DFT results

compound, system, theory, remark, result
non-crystalline Ga2O3, "Ga atom (bonded to 5 O at 1.90 to 2.00 Å), quenched, defect-free, sample ID 7", r2SCAN with semicore states, such values missed their lab check; a learned potential made the glass, quadrupole coupling C_Q of ⁷¹Ga 19.5 MHz
amorphous gallium zinc oxide with an atomic Ga:Zn ratio of 5:1, "Ga atom (bonded to 4 O; 3.81 Å from the defect) at an O vacancy holding two H (charge 0; as two H on metals; the missing O was bonded to 3 Ga; nearest metals Ga at 1.7 Å, Ga at 1.9 Å, Ga at 2.0 Å, Ga at 3.2 Å and Zn at 3.2 Å)", r2SCAN, such values missed their lab check; a learned potential made the glass; includes a lasting rearrangement of the glass, quadrupole coupling C_Q of ⁷¹Ga 16.2 MHz; field-gradient asymmetry η 0.73